crystal & symmetry & functional & volume [Å³/atom] \\
\hline
LuNb5C6 & C2/m & r2SCAN meta-GGA & 12 \\
Pd$_9$Zn$_{10}$ & Immm & r2SCAN meta-GGA & 14 \\